First-principles data

WN on c-BN(001) / r²SCAN with HSE06 band edges (remark: this method failed its lab check) / electron injection barrier: 3.19 eV / hole injection barrier: 2.59 eV
Rh$_{2}$Si on CdZnTe$_{2}$(001) / r²SCAN with HSE06 band edges (remark: this method failed a lab check: a barrier's change between two contacts on one III–V crystal; this method failed a lab check: a barrier's change between two nitrides or other such compounds on Si or Ge) / electron injection barrier: 1.01 eV / hole injection barrier: 0.47 eV
TaN(11$\bar{2}$0) (P$\bar{6}$m2)/Ca$_{2}$GeO$_{4}$(010) / r²SCAN+rVV10 with HSE06 band edges (remark: this method failed a lab check: a barrier's change between two metals on one substrate) / electron injection barrier: 0.94 eV / hole injection barrier: 4.51 eV
ZrSi$_{2}$ on c-BN(001) / r²SCAN with HSE06 band edges (remark: this method failed its lab check) / electron injection barrier: 3.04 eV / hole injection barrier: 2.74 eV
Th(100)/SrMoO$_{4}$(001) / r²SCAN+rVV10 with HSE06 band edges (remark: this method failed a lab check: a barrier's change between two metals on one substrate) / electron injection barrier: 0.52 eV / hole injection barrier: 4.67 eV
Pt$_{3}$In on ZnO(10$\bar{1}$0) / r²SCAN with HSE06 band edges (remark: this method failed its lab check) / electron injection barrier: 0.25 eV / hole injection barrier: 2.25 eV
Rh(110)/NaInS$_{2}$(10$\bar{1}$4) / r²SCAN+rVV10 with HSE06 band edges (remark: this method failed a lab check: a barrier's change between two metals on one substrate) / electron injection barrier: 0.58 eV / hole injection barrier: 2.23 eV
TiSi$_{2}$(001) (Cmcm)/AgAlSe$_{2}$(110) / r²SCAN+rVV10 with HSE06 band edges (remark: this method failed a lab check: a barrier's change between two metals on one substrate) / electron injection barrier: 0.45 eV / hole injection barrier: 1.86 eV
Ti$_{2}$AlC on Ge(100) / r²SCAN with HSE06 band edges (remark: this method failed its lab check) / electron injection barrier: 0.42 eV / hole injection barrier: 0.23 eV
NiAl on Si(110) / r²SCAN with HSE06 band edges (remark: this method failed its lab check) / electron injection barrier: 0.51 eV / hole injection barrier: 0.61 eV
Nb$_{6}$C$_{5}$ on Si(111) / r²SCAN with HSE06 band edges (remark: this method failed its lab check) / electron injection barrier: 0.44 eV / hole injection barrier: 0.68 eV
Nb(110)/PrOBr(001) / r²SCAN+rVV10 with HSE06 band edges (remark: this method failed a lab check: a barrier's change between two metals on one substrate; 4f levels left out) / electron injection barrier: 1.39 eV / hole injection barrier: 3.99 eV
CuAu$_{3}$(111)/Th$_{3}$N$_{4}$(0001) / r²SCAN+rVV10 with HSE06 band edges (remark: this method failed a lab check: a barrier's change between two metals on one substrate) / electron injection barrier: 1.26 eV / hole injection barrier: 0.98 eV
Hf2Si on Si(111), with segregated Cl / r²SCAN with HSE06 band edges (remark: this method failed its lab check) / electron injection barrier: 0.53 eV / hole injection barrier: 0.59 eV
RhSi on Si(111), with segregated Sb / r²SCAN with HSE06 band edges (remark: this method failed its lab check) / electron injection barrier: 0.31 eV / hole injection barrier: 0.81 eV
IrSi on InAlP$_{2}$(001) / r²SCAN with HSE06 band edges (remark: this method failed a lab check: a barrier's change between two contacts on one III–V crystal; this method failed a lab check: a barrier's change between two nitrides or other such compounds on Si or Ge) / electron injection barrier: 1.19 eV / hole injection barrier: 1.04 eV
HfIr$_{3}$ on AlN(10$\bar{1}$0) / r²SCAN with HSE06 band edges (remark: this method failed its lab check) / electron injection barrier: 3.05 eV / hole injection barrier: 2.56 eV
Al(111) deposited on MgAl$_{2}$O$_{4}$(001) / r²SCAN+rVV10 with HSE06 band edges / electron injection barrier: 2.50 eV
Co(0001) on LaGaO3(100) (orthorhombic perovskite structure) / r²SCAN+rVV10 with HSE06 band edges / electron injection barrier: 2.02 eV
Pm-3n V3Sn(100) on F-43m SiC(100) / r²SCAN+rVV10 with HSE06 band edges (remark: this method failed a lab check: a barrier's change between two metals on one substrate) / electron injection barrier: 0.48 eV / hole injection barrier: 1.75 eV
1L phosphorene/ZrSiSe / r²SCAN+rVV10 with HSE06 band edges (remark: this method failed a lab check: a barrier's change between two contacts, against spectra) / electron injection barrier: 0.95 eV / hole injection barrier: 0.567 eV
WP$_{2}$ on AlN(000$\bar{1}$) / r²SCAN with HSE06 band edges (remark: this method failed its lab check) / electron injection barrier: 2.38 eV / hole injection barrier: 3.23 eV
NbB on InGaP$_{2}$(001) / r²SCAN with HSE06 band edges (remark: this method failed its lab check) / electron injection barrier: 0.85 eV / hole injection barrier: 0.88 eV
Co(0001) deposited on LiTaO$_{3}$(10$\bar{1}$0) / r²SCAN+rVV10 with HSE06 band edges / electron injection barrier: 1.38 eV
Y5Si3 on Si(111), with segregated B / r²SCAN with HSE06 band edges (remark: this method failed its lab check) / electron injection barrier: 0.33 eV / hole injection barrier: 0.79 eV
In_Ge substitutional impurity at the TiGe$_{2}$(010)∥Ge(001) interface, 1.24 × 10¹⁴ atoms per square centimeter / r2SCAN (remark: the Fermi level reaches a band edge; an idealized interface; this method failed its lab check) / n-type SBH: 0.38 eV / p-type SBH: -0.03 eV
K(110) deposited on LaGaO$_{3}$(120) / r²SCAN+rVV10 with HSE06 band edges / electron injection barrier: 1.71 eV
SmRh(100)/ScN(100) / r²SCAN+rVV10 with HSE06 band edges (remark: this method failed a lab check: a barrier's change between two metals on one substrate; 4f levels left out) / electron injection barrier: 0.13 eV / hole injection barrier: 0.79 eV
amorphous Ge$_{2}$Nb$_{2}$O$_{9}$/1L WSe$_{2}$ stack / r²SCAN with hybrid band edges (remark: a learned potential made the glass; this method failed its lab check) / electron injection barrier: -0.117 eV / hole injection barrier: 4.583 eV
Co(0001) deposited on GaPO$_{4}$(01$\bar{1}$2) / r²SCAN+rVV10 with HSE06 band edges / electron injection barrier: 3.03 eV
W(110) deposited on Sc$_{2}$O$_{3}$(110) / r²SCAN+rVV10 with HSE06 band edges / electron injection barrier: 1.70 eV
WB$_{2}$ on diamond(110) / r²SCAN with HSE06 band edges (remark: this method failed its lab check) / electron injection barrier: 4.30 eV / hole injection barrier: 0.99 eV